monoclinic BaSr3O2I4 (Cm, no. 8) by PBE → enthalpy of mixing ΔH_mix from the Ibam end members Sr2OI2 and Ba2OI2 2.682 meV per atom